Computed values

- amorphous Ta2O5 with 4.7 OH per nm², band of the O-H stretch of OH bonded to Ta (3 modes per cell), 1.3 nm² cell: rev-vdW-DF2 (remark: such values missed their lab check in r2SCAN+rVV10; one small patch, and a learned potential made the glass) intensity-weighted average harmonic wavenumber 3711 cm⁻¹
- Re2P (space group Pnma, No. 62), DFT-r2SCAN optimised structure, b0 < a0 < c0: LAK + Boltzmann transport with a constant mean free path (remark: the same calculation in r2SCAN missed its lab check) apparent carrier concentration from the magnitude of the mean Hall coefficient at 295 K 6.91 ×10²² cm⁻³, Hall mobility per nanometre of carrier mean free path (T = 295 K) 0.680 cm²/(V s)
- amorphous In-Ga-Zn-O (In:Ga:Zn = 2:2:1), O atom (bonded to 2 In and 1 Ga; 2.14 Å from the defect) at interstitial H (charge -1; as a hydroxyl; nearest metals Ga at 2.7 Å, In at 2.7 Å, In at 2.8 Å, In at 2.9 Å and In at 3.1 Å): LAK on r²SCAN geometries (remark: such values missed their lab check; a learned potential made the glass; metals trap two of the electrons, and in HSE06 such forms are almost never as stable as charge +1) C_Q (e²qQ/h) of ¹⁷O 5.01 MHz
- gas-phase reaction Ca(C5Me5)2 → Ca(C5Me5) + C5Me5: a collision-limit estimate on PBE0-D3(BJ) (remark: not checked against measurements) maximum possible log10 k∞ at 200 °C, k∞ in s⁻¹ -16.2, maximum possible log10 k∞ at 300 °C, k∞ in s⁻¹ -9.7, maximum possible log10 k∞ at 400 °C, k∞ in s⁻¹ -5.1
- zinc-blende indium monophosphide (space group F-43m, No. 216), gallium incorporated on the phosphorus sublattice, spin magnetic moments of 2 and 3 μB in charge states +2 and +1, respectively: HSE06 (remark: one charge is never the lowest (negative U); the same atoms are lower as another defect; the spin is unsure; such energies were too low in their lab check) vertical photoluminescence energy for electron capture at charge +2 0.63 eV, vertical optical transition energy for hole ionization at q = +2 0.72 eV
- polar orthorhombic ZrO2 (space group 29) with cation-site Ca at 3.12% and compensating O vacancies on 1.56% of the O sublattice, (001) film, -1% biaxial strain, Zr31CaO63 SQS cell, homogeneous polarization switching with polar and spacer layers interchanged: PBEsol (remark: the same calculation in r2SCAN+rVV10 missed its lab check; real films switch at far lower fields) intrinsic coercive field for forward switching, from the steepest slope of the energy path 7.8 MV/cm, backward-switching intrinsic Ec, from the steepest gradient of the energy–polarization path 6.8 MV/cm
- alpha-trisilicon tetranitride (space group P31c, No. 159), oxygen incorporated on the nitrogen sublattice, Wyckoff position 6c, coordinated by 3 Si at an average distance of 1.73 Å: r²SCAN with HSE06 band edges (remark: such peaks were too low in GaN; this method missed its lab check on levels) peak photon energy emitted if hole capture by the -1 charge state is radiative 2.54 eV
- the gas-phase reaction ZrCl3(OAc) → ZrCl3 + OAc: PBE0-D3(BJ) r_min(Zr–O), leaving ligand, reactant 2.152 angstrom, largest Zr-O separation between the centre and the leaving ligand in the reactant 2.202 angstrom, total Wiberg-Mayer bond order to the leaving ligand 0.90, QTAIM charge of the leaving ligand in the reactant -0.66 e, bond snapping energy (electronic, unrelaxed fragments) 549 kJ mol⁻¹
- zinc-blende GaP (space group F-43m), Cl on P's site: r²SCAN d_min(Cl–Ga), q = -1 2.35 angstrom, off-centre displacement of the Cl atom at charge -1 1.23 angstrom, d_min(Cl–Ga), q = -2 2.25 angstrom, off-centre displacement of the Cl atom at charge -2 1.39 angstrom
- amorphous SiO2 after drying (1.4 free OH/nm², with strained, exposed Si), band of the rock of CH3 bonded to Si (the highest in wavenumber of 3 such; 3 modes per cell) at the reacting site after the step O-H* + SiMe3(NMe2) → O-SiMe3* + HNMe2, computational cell 1.5 nm² in area: r²SCAN+rVV10 (remark: not checked against measurements; one small patch, and a learned potential made the glass; the product may have lower forms) per-cell infrared absorption intensity for light polarized normal to the surface 72 km/mol
- 4H-SiC (space group P63mc), F on C's site, on the hexagonal site of C, net spin 1 μB at charge 0 and 0 μB at charge -1, in a metastable form at charge 0: HISS (remark: such values missed their lab check) lattice relaxation energy in charge state 0, starting from the relaxed structure of charge state -1 0.61 eV, Huang–Rhys factor S for relaxation in charge state 0 from the geometry of charge state -1 10, ħΩ (charge 0, 0/-1 configuration coordinate) 55 meV, lattice relaxation energy in charge state -1, starting from the relaxed structure of charge state 0 0.47 eV, Huang–Rhys factor S for relaxation in charge state -1 from the geometry of charge state 0 7.2, ħΩ (charge -1, 0/-1 configuration coordinate) 58 meV
- bare TiN(100) slab, (dimethylamino)trimethylsilane adsorbed, 1.16 nm² of surface per supercell: r²SCAN+rVV10 supercell dipole moment change due to adsorption, positive when the positive end points to the vacuum 0.44 e Å, adsorption-induced work function change -0.70 eV, adsorption-energy ZPE correction 0.06 eV, entropy change on adsorption (harmonic approximation, 250 °C, 1 bar) -215 J/(mol K)